1. initially clean Cu(110) with 8.4 Cl atoms added per nm², recoil ejection of Cu from the surface, outward normal kick, Cu site with 7 Cu-Cu and 2 Cu-Cl bonds to the surface, 1.82 Å down from the uppermost atom, 0.72 nm² surface cell at 0 K: r²SCAN molecular dynamics (remark: not checked against measurements) outward kinetic energy left to the CuCl2 once it has escaped (estimated after a recoil of 6.24 eV) 0.32 eV, outward kinetic energy left to the CuCl2 once it has escaped (estimated after a recoil of 6.583 eV) 0.19 eV